| Formula | Space group | Method | Remark | Cr3Pd2–Fe3Pd2 mixing energy (I4/mmm endmembers as reference) [meV atom⁻¹] |
|---|---|---|---|---|
| CrFe2Pd2 | #69 | RPA@PBEsol | doubtful: it includes the strain energy of another functional's geometry | 63.52 |